{"compound": "Mg3Y3Ir2Zn", "space_group": "P31m", "system": "La(Y) defect, site fraction 1/9", "method": "DFT-HSE06", "ΔE_sub [eV]": 0.15}
{"compound": "Pb3SeTe2 (001) surface", "space_group": "Immm", "system": "t_film = 20.1 Å", "method": "DFT (LDA)", "remark": "doubtful: it includes the strain energy of another functional's geometry", "γ_surf [J m⁻²]": 0.48}
{"compound": "RbNa2Au3Sb2", "space_group": "R-3m", "method": "DFT-r2SCAN", "reciprocal of the direction-averaged inverse hole effective mass [m_0]": 0.150}
{"compound": "ZrAuCu", "space_group": "P-6m2", "system": "Cd(Cu) defect, site fraction 1/12", "method": "DFT (LDA)", "remark": "doubtful: it includes the strain energy of another functional's geometry", "ΔE_sub [eV]": -0.16}
{"compound": "chalcopyrite CuGaTe2", "space_group": "I-42d", "system": "(110) surface, 6.4 Å film", "method": "DFT-PBEsol", "calculated band gap Eg [eV]": 0.22, "measured": "bulk CuGaTe2 (chalcopyrite, I-42d): band gap 1.24 eV (direct)"}
{"compound": "Ba2Pt2Al", "space_group": "R-3m", "system": "(10-10) surface, 6.3 Å film", "method": "DFT-PBEsol", "nearest-neighbor distance averaged over all atoms [Å]": 2.695, "slab thickness between the outermost nuclei [Å]": 7.069, "shortest interatomic distance [Å]": 2.425}
{"compound": "MnFe2Ni2", "space_group": "R-3m", "system": "(0001) surface, 4.0 Å film", "method": "DFT-HSE06", "calculated band gap Eg [eV]": 0.00}
{"compound": "Ba4SbBr5 (110) surface", "space_group": "C2/m", "system": "t_film = 19.0 Å", "method": "r2SCAN+D3(BJ)", "γ_surf [J m⁻²]": 0.40}
{"compound": "MgRu2Sn2", "space_group": "P4/mbm", "method": "DFT-HSE06", "D(E) averaged from about 0.4 eV below to about 0.4 eV above EF [states/eV per atom]": 0.309}
{"compound": "Y6NiSb2", "space_group": "P-62m", "system": "neutral V(Y) defect (11-fold site), 27-atom supercell", "method": "DFT-PBEsol", "remark": "doubtful: the average over energy may be far from the value at the Fermi level itself, and can even change the other way", "D(E) averaged from about 0.4 eV below to about 0.4 eV above EF [states/eV per atom]": 1.171}
{"compound": "IrPd3Ge2Si2", "space_group": "Pm", "system": "Sn(Ge) defect (site 1 of 2), site fraction 1/8", "method": "DFT-r2SCAN", "ΔE_sub [eV]": 0.31}
{"compound": "C7NH3S", "space_group": "P1", "method": "PET-OMat-S+D3(BJ) (machine-learned potential)", "ΔHf [eV atom⁻¹]": 0.01}